DFT results

| compound | symmetry | functional | remark | result |
|---|---|---|---|---|
| AsBaN4P | Cc | r2SCAN | - | directionally averaged hole effective mass (harmonic mean) 2.392 m_0 |
| In2S2Te | I41md | TASK | - | directionally averaged hole effective mass (harmonic mean) 2.662 m_0 |
| NaAu3ZrSe4 | P-43m | HLE16 | - | directionally averaged hole effective mass (harmonic mean) 0.743 m_0 |
| Cs2I5MoO | I4mm | r2SCAN | not the ground state | directionally averaged hole effective mass (harmonic mean) 0.845 m_0; highest spin moment of any atom 0.465 Bohr magnetons |
| Mg3S2Te4Zn3 | P1 | r2SCAN+rVV10 | doubtful | directionally averaged hole effective mass (harmonic mean) 0.636 m_0 |
| Mg2SSeTe2Zn2 | Pm | r2SCAN | - | directionally averaged hole effective mass (harmonic mean) 0.514 m_0; highest Gamma-point phonon wavenumber of the calculated cell 344.4 cm⁻¹; mixing enthalpy with respect to Pmm2 Mg2Zn2STe3 and Pmm2 Mg2Zn2SSe3 7.047 meV per atom |
| BiK3MgO6Zn | C2 | PBEsol | doubtful | directionally averaged hole effective mass (harmonic mean) 2.610 m_0 |
| Ag2I4Mg | P-42m | r2SCAN | - | directionally averaged hole effective mass (harmonic mean) 0.720 m_0 |
| Pt4SiSn3Ti4 | Amm2 | PBEsol | - | directionally averaged hole effective mass (harmonic mean) 0.812 m_0; polycrystalline shear modulus in the Voigt-Reuss-Hill approximation 63.79 GPa; VRH Young's modulus 168.5 GPa; polycrystalline Poisson's ratio ν (Hill average) 0.321; polycrystalline longitudinal sound velocity 4.912 km s⁻¹ |
| NaSTl | P3m1 | N12 | - | directionally averaged hole effective mass (harmonic mean) 0.822 m_0; polycrystalline shear modulus in the Voigt-Reuss-Hill approximation 6.73 GPa; VRH Young's modulus 17.04 GPa; second-order elastic constant C11 27.74 GPa; second-order elastic constant C12 8.09 GPa |
| Al2S4Te | C2/m | rev-vdW-DF2 | - | directionally averaged hole effective mass (harmonic mean) 0.893 m_0 |
| BaS3Sr2 | Immm | PBEsol | - | directionally averaged hole effective mass (harmonic mean) 0.735 m_0; polycrystalline shear modulus in the Voigt-Reuss-Hill approximation 17.38 GPa; VRH Young's modulus 45.74 GPa; polycrystalline Poisson's ratio ν (Hill average) 0.316; polycrystalline longitudinal sound velocity 4.124 km s⁻¹ |